Calculations on GaNbO4 in C2/m with OFR2 yield a calculated energy gap of 3.64 eV.

Calculations on PtPdV6Si4 in Pm, no. 6 (in the unit cell of PtPdNi6Si4) with HSE06 yield a calculated energy gap of 0.00 eV.

With r²SCAN, we obtain for Li2MoF6 in P312 (-1% biaxial strain in the (0001) plane) a calculated energy gap of 0.49 eV.

Calculations on BAl3P2As2 in Cmm2, no. 35 with r²SCAN yield a calculated energy gap of 0.95 eV.

With HISS, we obtain for CO2 phase III (at p = 2 GPa) a calculated energy gap of 9.52 eV.

Calculations on MgY2HfO6 in R-3 with r²SCAN0 yield a calculated energy gap of 7.34 eV.

With PBEsol, we obtain for Co4NiPt4Cu in Cm (at 6 GPa) a calculated energy gap of 0.00 eV.

With PBEsol, we obtain for SnGe4Se3Te2 in I4mm (-2% biaxial strain in the (110) plane) a calculated energy gap of 0.00 eV.

With HSE06, we obtain for Li2TaBiO6 in R3, no. 146 (sheared by +3% between the [0001] and [11-20] axes) a calculated energy gap of 2.93 eV.

With r²SCAN, we obtain for SnAs2O7 in P63/m, no. 176 a calculated energy gap of 3.40 eV.

Calculations on CaAg2GeO4 in I222, no. 23 (in the unit cell of SrAg2GeO4) with PBEsol yield a calculated energy gap of 0.00 eV.

Calculations on VFeCo6 in P-6m2, no. 187 with WC (remark: doubtful) yield a calculated energy gap of 0.00 eV.

Calculations on Hf3Te2 in I4/mmm (+0.75% uniaxial strain along [100]) with optB88-vdW yield a calculated energy gap of 0.00 eV.

Calculations on Ba3Sr2PbO6 in C2, no. 5 (in the unit cell of Ba3Sr2CaO6) with PBEsol yield a calculated energy gap of 2.19 eV.

With PBEsol+DMFT, we obtain for CsScMnI6 in P312, no. 149 (-3% (0001) biaxial strain) a calculated energy gap of 2.15 eV.

With PBEsol, we obtain for MnAu3Cu in C2/c a calculated energy gap of 0.00 eV.